First-principles data

Formula & Space group & Case & Functional & Remark & Mean Fermi velocity [10⁵ m/s] \\
\hline
tetragonal NiRuSc$_2$ & P4/mmm, No. 123 & - & vdW-DF-cx & doubtful & 3.867 \\
orthorhombic CuNiScLa & Amm2, No. 38 & - & SCAN & doubtful & 3.237 \\
tetragonal Pt$_2$NbZn & P4/mmm, No. 123 & lattice fixed to that of MgNbPt$_2$ & r²SCAN-L & doubtful & 5.687 \\
Ag2CuZn & P4mm & on the lattice of Ir2CuZn & DFT-PBEsol & doubtful & 10.65 \\
TaSi & Cmcm & - & DFT-r2SCAN & doubtful & 6.044 \\
orthorhombic AlMgZr$_2$ & Cmmm, No. 65 & - & MS-PBEl & doubtful & 3.112 \\
BaAgSn & P-6m2 & - & OFR2 & - & 5.008 \\
tetragonal Sn$_2$GaAg & P4/mmm, No. 123 & - & DFT-r2SCAN & doubtful & 9.253 \\